Computed values

Ni$_3$PtSi$_8$ in Cmmm, No. 65 by PBE → average DOS within approximately ±0.4 eV of the Fermi level 0.294 states/eV per atom
NaCs3H4 in Pmmm by LDA → effective mass of electrons 0.40 m₀
S$_3$SeW$_2$, atomically thin sheet, uniaxial strain ε$_{xx}$ = +4%, x ∥ shortest lattice vector by r2SCAN (remark: doubtful) → conduction band minimum below the vacuum level 3.95 eV
MnFeNi2 in C2/m by PBE (remark: not the ground state) → shortest Mn–neighbor distance in the first coordination shell 2.503 Å, longest Mn–neighbour distance in the first coordination sphere 2.528 Å
AsGa$_2$N in Cm, No. 8, -1% isotropic strain within the (001) plane by MACE-MPA-0 (machine-learned potential) → average volume per atom 17.1 Å³/atom
AgAuPb$_3$ in C2, No. 5, uniaxial [001] strain of -1.5% by r2SCAN → average volume per atom 26.3 Å³/atom
O$_2$Si in P2$_1$3, No. 198 by revPBE → calculated VBM–CBM gap 5.93 eV; vs lab value: O2Si (quartz, P3121): band gap 9.0 eV (approximate)
SnGeBi4Se8, sheet by r2SCAN (remark: doubtful) → conduction band minimum below the vacuum level 5.73 eV